Calculated properties

Al2MnWO8 (Cmmm, orthorhombic), Al_W^0, 48-atom cell
functional: DFT-PBEsol
net spin magnetisation per cell: 9.074 μB
highest spin moment of any atom: 2.325 μB

AlB2-type ScB2 (P6/mmm), (10-11) surface, 17.1 Å film
functional: DFT-r2SCAN
electron work function: 3.76 eV
lab value: ScB2 (P6/mmm): work function = 2.9 eV (Richardson constant 4.6 A/cm2K2)

Cr3Co (Pm-3n, cubic)
functional: DFT-PBEsol
net magnetic moment μ: 0.33 μB per atom

W2Ru4IrPt (Amm2)
functional: RPA@r2SCAN
formation energy per atom: -0.27 eV per atom